Simulation summary

## S substituting for Al at the Σ5 (210)[001] symmetric tilt grain boundary in L12 Al3Sc, one solute atom per 1.12 nm²
r2SCAN meta-GGA results
remark: not checked against measurements
segregation energy from a substitutional site in bulk Al3Sc (negative if bound) (most stable site): -1.39 eV